Formula; Space group; System; Method; Remark; Result
SiH4 on clean AlN(10-10); -; coverage 1.08 per nm², reacted: split into SiH3 (on N) and H (on Al), 1 Si-H bond opened; ωB97M-V//r2SCAN+rVV10; "not checked against measurements; other products may be lower"; reactive adsorption energy E_ads vs. gas-phase adsorbate (more negative = stronger binding) -2.60 eV
(111)-oriented polar orthorhombic HfO2 (space group Pca2_1) between short-circuited (0001)-oriented ruthenium electrodes; -; film thickness: 4 cation planes, electrodes: hcp Ru strained to the film, interfaces: abrupt, single domain, P reference: cubic fluorite; r2SCAN+rVV10; "not checked against measurements; rough, as the film has no bulk-like middle"; "polarisation perpendicular to the film for its central atomic structure at E = 0, relative to Fm-3m fluorite 35.8 μC/cm2; through-thickness strain in the middle of the film relative to bulk strained to the same in-plane lattice 0.2 %"
near-interface H_i at the GaN(0001)/pseudomorphic Al0.25Ga0.75N interface; -; 0.1 Å into the Al0.25Ga0.75N from interface 2, the N face, (000-1), of GaN against Al0.25Ga0.75N, bonded to 1 Ga + 1 N at charge +1, bonded to 1 Al + 2 Ga at charge -1; HSE06; "one site in one model; one charge is only metastable; its depth differs with its charge; this method missed its lab check; includes rebonding"; "vertical CTL from q = 0 to q = +1 with respect to the GaN VBM -0.01 eV; lattice relaxation energy following the vertical 0 → +1 transition 3.62 eV; 1D configuration coordinate offset ΔQ, charge states +1/0 7.3 amu^½ Å"
hydrogen-covered silicon (001) 2×1 surface; -; reaction SiH3(g) + H* → SiH4(g) (abstraction by a radical) at a surface Ge atom next to Si, surface supercell of 2.36 nm²; rev-vdW-DF2//r2SCAN+rVV10; "r2SCAN+rVV10 missed its lab check on barriers; no saddle was found"; maximum uphill energy along the full pathway through desorption, from any state to any later one 0.22 eV
Cu self-diffusion along the coincidence interface of Cu(111) with two sheets of 2H-MoS2; -; 19:12 lattice match, 6.6° rotation, strains of -0.2% and -0.2% in MoS2; r2SCAN+rVV10; "the same calculation in r2SCAN missed its lab check; an idealized interface"; "vacancy formation energy E_v^f (Cu) 0.38 eV; self-interstitial formation energy E_f^SIA of Cu 1.54 eV"
adsorbed Al(CH3CH(CH2)CH3)2I on the Al-terminated (110) surface of γ-TiAl; -; -; rev-vdW-DF2; some starts fell apart, so it may be short-lived; "ZPE change on adsorption -0.01 eV; q_Bader(ads) -0.97 e; work-function difference between the surface with and without the adsorbate, one adsorbate per 1.83 nm² -0.01 eV; ω_max of the adsorbate (harmonic) 3002 cm-1"
SiO2 on the polar planes of SiC (4H polytype); -; "C atom (bonded to 1 C at 1.67 Å and 3 Si at 1.93 to 1.94 Å; bonded to the added C; 5.9 Å into the 4H-SiC from the interface at the C face (000-1) of 4H-SiC) at C on Si's site (charge 0; 6.4 Å into the 4H-SiC from the interface at the C face (000-1) of 4H-SiC) in a stack"; r2SCAN ΔSCF on HSE06 geometries; "atoms' shifts narrowly missed their lab check; one small model of the interface"; C 1s CLS vs. the mean BE inside defect-free 4H-SiC 0.66 eV
Ni5 P4; P63mc; -; rev-vdW-DF2; not checked against measurements; ΔH_f (from solid Ni and black phosphorus) -0.5 eV/atom
gas-phase dissociation ZrCp(NH2)2 → ZrCp(NH2) + NH2; -; -; ωB97M-V//ωB97X-D3(BJ); not checked against measurements; BDE at 0 K 4.40 eV
the gas-phase dissociation W(NtBu)2(NMe2)2⁻ → W(NtBu)2(NMe2) + NMe2⁻; -; -; ωB97M-V//ωB97X-D3(BJ); not checked against measurements; dissociation energy at 0 K 3.32 eV
In-Ga-Zn oxide (amorphous, 1:1:4 metal atomic ratio); -; "O atom (bonded to 1 Ga and 3 Zn; 2.87 Å from the defect) at an O vacancy holding two H (charge +2; as one H on metal and a hydroxyl; the missing O was bonded to 2 Ga and 1 Zn; nearest metals Ga at 1.8 Å, Zn at 1.9 Å, Ga at 2.0 Å, Ga at 3.2 Å and Ga at 3.4 Å)"; r²SCAN; "such values missed their lab check; a learned potential made the glass"; "C_Q(¹⁷O) -3.23 MHz; η (EFG) 0.12"
the reaction SiH2I2* → SiH2I* + I* on Si-terminated CoSi2(111); -; -; harmonic transition-state theory on optB88-vdW//rev-vdW-DF2; the same calculation in rev-vdW-DF2 missed its lab check on barriers; "log10(k_f/s⁻¹) at 200 °C 7.8; log10(k_f/s⁻¹) at 300 °C 8.6; log10(k_f/s⁻¹) at 400 °C 9.2; log10 of the reverse rate constant in s⁻¹ at 300 °C, per site at unit coverages -1.4; log10 of the reactive uptake coefficient per gas-surface collision at T = 300 °C -3.1"
amorphous SiO2 with 4.1 OH per nm²; -; "etch step (*O)SiF3 + CH2F2(g) → *OCH2F + SiF4(g) (CH2F2 breaking the last Si-O back bond; once the site has reacted with 2 HF), at the Si that starts bonded to F at 1.56, F at 1.57, F at 1.57 and O at 1.60 Å, whose 1.60 Å bond breaks, 1.45 nm² cell"; rev-vdW-DF2//r2SCAN+rVV10; "not checked against measurements; one patch of a glass that a learned potential made; one site of one small amorphous model; the surface is metastable, as it has a lower form"; "E_ads of the reactant (negative if bound) -0.28 eV; energy of the separated products relative to the separated reactants 0.10 eV; net energy change from separated reactants to separated products at the best site located -0.14 eV; reaction energy before product desorption (relative to isolated reactants) -0.18 eV"
organosilicate glass (SiCOH) with CH3/Si = 2/3 (Si27C18O45H54 model); -; reaction Si-CH3 + NH3 → Si-NH2 + CH4 of one molecule with one Si-CH3 bond, pre-reactive complex, one typical scissile bond (1.84 Å), attack at Si bearing 3 O and 1 C, leaving-group C attached to 3 H and 1 Si at 109°, 110° and 113° to the scissile bond; r2SCAN+rVV10; the glass is a bond-switching model; "net charge on the attacked Si by Bader partitioning 3.15 e; q_Bader(leaving C) -0.83 e; q_Bader(N of the molecule) -1.18 e; Bader charge on the transferred H atom 0.39 e"
bare Si(100) p(2×2) surface with tilted dimers; -; "C atom (in C2H6N; bonded to 3 H and N; one of 2 alike) of reacted SiH3(NMe2) (split into SiH3 (on Si) and C2H6N (on Si)), surface concentration Γ = 0.85 nm⁻²"; r2SCAN on r2SCAN+rVV10 geometries; other products may be lower; "Bader charge on C in the ground state 0.32 e; C Bader charge (core-hole state, incl. hole charge) -0.77 e; ΔN_Bader of the adsorbate (core-hole state minus ground state, overestimates charge transfer) 0.22"
Si2 W1; I4/mmm; Na hopping between interstitial positions; RPBE on r2SCAN geometries; not checked against measurements; "in-plane migration barrier, (001) plane 2.07 eV; upper bound on the 3D migration barrier 3.31 eV"